DFT results

Tl2PtCl5Br (space group I4mm), (100) surface, 10.4 Å film; r2SCAN+rVV10; conduction band minimum below the vacuum level 5.5 eV
Rb2Te5 (110) surface (space group C2/m, #12), 20.2 Å thick film; DFT-HSE06; conduction band minimum below the vacuum level 2.6 eV
NbAgRb2S4, slab cut parallel to the (010) plane, approx. thickness 14 Å, Se instead of the outermost S; DFT-r2SCAN; conduction band minimum below the vacuum level 3.4 eV
CdCa2O3 (001) surface (space group Immm, #71), 15.0 Å thick film; DFT-PBEsol; conduction band minimum below the vacuum level 2.0 eV
ordered MoSe1.6Te0.4, neutral Te-on-Se antisite (site 4 of 8) in a sheet, 30-site supercell; HSE06@PBE (remark: doubtful); conduction band minimum below the vacuum level 3.4 eV
K3H2F (100) surface (space group Immm, #71), 3.9 Å thick film; r2SCAN+rVV10; conduction band minimum below the vacuum level 0.4 eV
CaBe2N2 (space group I4/mcm), (100) surface, 8.3 Å film; TASK; conduction band minimum below the vacuum level 1.4 eV
MgSrBaAs2 (100) surface (space group Cmc2_1, #36), 9.0 Å thick film; vdW-DF-cx; conduction band minimum below the vacuum level 2.3 eV
Cu2TeCl6 (space group R-3, #148), 2D sheet, 2 monolayers; r2SCAN+D3(BJ); conduction band minimum below the vacuum level 4.3 eV
ordered ReS0.5Te1.5 (space group P-1, #2), 2D sheet, 2 monolayers; rVV10; conduction band minimum below the vacuum level 4.2 eV
chalcopyrite In0.5Ga0.5As (110) surface, 6.2 Å thick film; HSEsol; conduction band minimum below the vacuum level 4.5 eV
Rb2PdF6 (space group Fm-3m), (111) surface, 19.8 Å film; sX-LDA; conduction band minimum below the vacuum level 4.6 eV
ordered InTe0.5S0.5 (110) surface (space group Pmn2_1, #31), 15.6 Å thick film; DFT-r2SCAN; conduction band minimum below the vacuum level 4.1 eV
InLiI4O12 (space group P-1, #2), 2D sheet, layer number N = 1; rVV10; conduction band minimum below the vacuum level 4.1 eV
Y2Sc2AlN5 (space group C2/m), (100) surface, 14.1 Å film; HSE12s; conduction band minimum below the vacuum level 2.7 eV
TiCaN2 (100) surface (space group Pmmn, #59), 9.0 Å thick film; DFT (LDA); conduction band minimum below the vacuum level 2.7 eV